At the RPBE-D3//r²SCAN+rVV10 level, ClF₃ on Si(110) terminated by one H atom per surface Si atom (molecular adsorption, coverage 0.80 nm⁻²) (remark: not checked against measurements; at best metastable, as a reacted form is lower in r2SCAN+rVV10) shows an adsorption energy (negative if bound) of -0.33 eV. At the r²SCAN+rVV10//rev-vdW-DF2 level, AlCl* on Al-terminated NiAl(100) (remark: the same calculation in rev-vdW-DF2 missed its lab check) shows an adsorption energy (negative if bound) of -3.07 eV and a formation energy (against Al(s), HCl(g) and H2(g)) of -2.30 eV. According to optB88-vdW//rev-vdW-DF2, the I adatom on Si-terminated tetragonal WSi₂(112) at an initial O coverage of 12.9 nm⁻² (lateral cell area: 1.24 nm²) (remark: the same calculation in rev-vdW-DF2 missed its lab check on clean surfaces; the surface itself rearranges; may include a further rebuilding of the surface) has an adsorption energy (negative if bound) of -2.29 eV and a change in adsorption energy from the clean surface (positive if weaker) of 0.47 eV. At the RPBE//rev-vdW-DF2 level, Ru(dmbd)(CO)3 adsorbed on Ru(10-15) precovered with 5.9 CO per nm² (1.69 nm² cell, dmbd: 2,3-dimethylbutadiene) (remark: the same calculation in rev-vdW-DF2 missed its lab check on clean surfaces) shows an adsorption energy (negative if bound) of -0.30 eV. According to HSE06-D3//r²SCAN+rVV10, RuCp2 adsorbed on bare diamond(100), with symmetric dimers (2×1) (coverage 0.99 per nm², intact) (remark: the same calculation in r2SCAN+rVV10 missed its lab check; partly dissociated, with a bond stretched by over 18%; at best metastable, as a reacted form is lower in r2SCAN+rVV10) has an adsorption energy (negative if bound) of -4.41 eV. According to HSE06-D3//r²SCAN+rVV10, SiMe3(NMe2) adsorbed on bare tetragonal SrTiO3(001), SrO-ended (molecular adsorption, coverage 0.83 nm⁻²) (remark: not checked against measurements; the real surface's reconstruction is left out) has an adsorption energy (negative if bound) of -1.33 eV. At the RPBE//rev-vdW-DF2 level, Cu(P(CH3)3)(acac) adsorbed on Al-terminated θ-CuAl2(001) precovered with 8.2 O per nm² (1.83 nm² cell, acac: acetylacetonate) (remark: the same calculation in rev-vdW-DF2 missed its lab check on clean surfaces; the surface itself rearranges; the layer rearranges into a lower form than its reference; it may split as it lands; the search may have missed a lower arrangement of the layer) shows an adsorption energy (negative if bound) of -1.14 eV. According to r²SCAN+rVV10//rev-vdW-DF2, Cl adsorbed at the Si termination of PtSi(011) (b < a < c axis convention) in the presence of 3.8 pre-adsorbed CH₃ per nm² (lateral cell area: 1.58 nm²) (remark: the same calculation in rev-vdW-DF2 missed its lab check on clean surfaces) has an adsorption energy (negative if bound) of -4.09 eV and a change in adsorption energy from the clean surface (positive if weaker) of -0.09 eV. At the rev-vdW-DF2//r²SCAN+rVV10 level, Ti(NMe2)4 adsorbed on Ge(100)-(2×1), with one H on each dimer atom (coverage 0.78 per nm², intact) (remark: not checked against measurements) shows an adsorption energy (negative if bound) of -0.58 eV. According to rev-vdW-DF2, RhCl(PF₃)₂ adsorbed on Rh(211) with an B precoverage of 11.2 nm⁻² (lateral cell area: 1.78 nm²) (remark: this method missed its lab check on clean surfaces; the surface itself rearranges; a bond is so stretched that an adsorbate may be little more than its pieces; it may split as it lands) has an adsorption energy (negative if bound) of -4.08 eV. According to rev-vdW-DF2//r²SCAN+rVV10, N₂O on the fluorinated anatase TiO₂(101) surface, terminal F 5.2 nm⁻², bridging F 5.2 nm⁻² (molecular adsorption, coverage 0.86 nm⁻²) (remark: not checked against measurements) has an adsorption energy (negative if bound) of -0.16 eV. According to HSE06-D3//r²SCAN+rVV10, GaMe3 adsorbed on AlN(10-10), with one NH2 on each top Al and one H on each top N (molecular adsorption, coverage 1.08 nm⁻²) (remark: not checked against measurements) has an adsorption energy (negative if bound) of -1.12 eV. According to optB88-vdW//rev-vdW-DF2, atomic F adsorbed on Ru/Si-terminated CsCl-type RuSi(110) precovered with 10.3 F per nm² (lateral cell area: 0.97 nm²) (remark: the same calculation in rev-vdW-DF2 missed its lab check on clean surfaces; the surface itself rearranges; the layer rearranges into a lower form than its reference; an adsorbed state may be short-lived; the search may have missed a lower arrangement of the layer; may include a further rebuilding of the surface; the layer is metastable) has an adsorption energy (negative if bound) of -4.41 eV and a change in adsorption energy from the clean surface (positive if weaker) of 0.39 eV. According to rev-vdW-DF2, atomic Cl adsorbed on Ni-terminated δ-Ni2Si(100) (axes b < a < c) precovered with 5.7 Cl per nm² (lateral cell area: 1.05 nm²) (remark: this method missed its lab check on clean surfaces) has an adsorption energy (negative if bound) of -3.23 eV and a change in adsorption energy from the clean surface (positive if weaker) of 0.33 eV. According to ωB97M-V//r²SCAN+rVV10, MgCp2 adsorbed on hydroxylated hexagonal La2O3(0001), with 10.0 OH per nm² (molecular adsorption, coverage 0.83 nm⁻²) (remark: not checked against measurements; partly dissociated, with a bond stretched by over 18%; one of several forms of this termination; the surface is metastable, as it has a lower form; a bond of the surface opens) has an adsorption energy (negative if bound) of -1.70 eV. According to r²SCAN+rVV10//rev-vdW-DF2, AlH(CH3)2 adsorbed on Al-terminated RuAl(100) precovered with 6.5 CH3 per nm² (1.07 nm² cell) (remark: the same calculation in rev-vdW-DF2 missed its lab check on clean surfaces) has an adsorption energy (negative if bound) of -1.59 eV and a change in adsorption energy from the clean surface (positive if weaker) of 0.65 eV.